Calculated properties

[DFT (r2SCAN)] Mo3Al (Pm-3n, #223), Cu diffusing by the vacancy mechanism, Mo sublattice, paired with V_Mo, rich limits at the elemental references or the onset of spontaneous vacancy formation, other compounds not considered (remark: this method missed its lab check; an upper bound; diffusion in real samples may be far faster): Q with thermal equilibrium vacancies (Mo-rich limit) = 5.80 eV, Q with thermal equilibrium vacancies (Al-rich limit) = 5.46 eV